Crystal & Symmetry & Case & Theory & Remark & Result \\
\hline
a-SiO2 surface at a coverage of 4.1 F nm⁻² & - & etch step (*O)2SiF2 + ClF3(g) → (*O)SiF3 + *OClF2 (ClF3 breaking the Si-O back bond; once the site has reacted with 1 HF), central Si with r(Si–F) = 1.56, 1.57 Å and r(Si–O) = 1.60, 1.60 Å before reaction, scissile bond 1.60 Å, A_cell = 1.45 nm² & r2SCAN+rVV10 & one edge is a state of the slab's back; one patch of a glass that a learned potential made; one site of one small amorphous model; the surface is metastable, as it has a lower form & E_HOMO (slab, before reaction, vs. vacuum) -8.84 eV; vacuum-aligned LUMO level of the starting slab -2.33 eV \\
HfZrO4 & Pc & F on O's site next to Sc on Hf's site, polar orthorhombic phase, Hf and Zr in alternate (001) planes, charge -1, spin 1/2, on the O site with 2 Hf and 1 Zr at a mean 2.11 Å, about C1 symmetry, nucleus: Sc with 6 O at 2.11 to 2.34 Å and 1 F at 2.13 Å, part of the defect, 3.97 Å from the atom with the most spin & DD-PBE0 on HSE06 geometries & not checked against measurements & nuclear quadrupole coupling constant of ⁴⁵Sc 12.7 MHz \\
4H-SiC & P63mc & C on Si's site next to S on C's site, 4H polytype, charge +1, Cs symmetry, local vibrational mode: the only one, mostly of atoms other than the defect's C, in a phonon gap & RPBE at r2SCAN's lattice & its lab check passed, but had no case like this & harmonic frequency ω 690 cm⁻¹ \\
amorphous In-Ga mixed oxide with a molar In-to-Ga ratio of 1:1 & - & mean spectrum of 64 random O atoms, non-defective, convolved with a 1 eV broadening function, energies calibrated using the peak observed for ZnO & r2SCAN with half a core hole & not checked against measurements; a learned potential made the glass & absolute height of the 1st of 2 peaks in the oxygen K-edge absorption spectrum 0.88 Mb; O K-edge absorption cross section at the 2nd of 2 peaks 0.96 Mb \\
water attack that cleaves the Ta–N bond of the oxidized tantalum nitride surface model TaO(OH)2-NHTaO(OH)2 in an aqueous medium & - & hydrolyzed in pure water, 3 more waters included explicitly & ωB97M-V/SMD//B3LYP-D4 & this method missed its lab check; includes the metal's uptake of water; the metal may hold too few waters; forms with a further bridge, which can be much lower, were left out & Gibbs free energy of the reactant complex relative to the separated reactants at 25 °C -122.7 kJ/mol; free energy barrier to Ta–N bond breaking measured from the isolated reactants at 25 °C -78.7 kJ/mol; Gibbs free energy change from the separated reactants to the product complex at 25 °C -162.7 kJ/mol \\
amorphous In-Ga-Zn oxide (In:Ga:Zn = 4:1:1) & - & In atom (with a share of the trapped electrons; neighbours O at 2.10, 2.18, 2.21 and 2.39 Å; nearest metal In at 2.92 Å; 1.88 Å from the defect) at an O vacancy (charge 0; the missing O was bonded to 4 In; nearest metals In at 1.9 Å, In at 2.2 Å, In at 2.3 Å, In at 2.7 Å and In at 3.9 Å) & r2SCAN meta-GGA & a learned potential made the glass & change in s-orbital occupation in the atomic sphere relative to the same atom in the defect-free structure 0.10 \\
surface reaction PtF6* → PtF5* + F* over PtSi(011), Si-terminated, axes b < a < c, with a preadsorbed Cl density of 5.7 per nm² & - & slab area 1.58 × 10⁻¹⁴ cm² per cell & harmonic transition-state theory on rev-vdW-DF2 & this method missed its lab check on clean surfaces' barriers; the surface itself rearranges; the layer rearranges into a higher form than its reference, and a lower one may exist; an adsorbed state may be short-lived; no saddle, as the path falls straight to the products; may be too fast, as any rise to the separated fragments isn't counted; further bonds break past the saddle & log10 kf(200 °C) in s⁻¹ 12.9; log10 kf(300 °C) in s⁻¹ 12.9; log10 kf(400 °C) in s⁻¹ 12.9 \\
polar orthorhombic Pca21 phase of HfO2 in which yttrium replaces 6.25% of the cations, filling consecutive cation planes normal to c one at a time, and 1.56% of the oxygen atoms are removed for charge balance & - & tetragonal-phase-mediated homogeneous ferroelectric switching, Hf30Y2O63 supercell, zero external stress & r2SCAN+rVV10 & not checked against measurements & transition-state energy for polarization switching, relative to the initial polar state 70.6 meV per formula unit; energy difference between the reversed and initial states at fixed dopant positions 17.2 meV per formula unit \\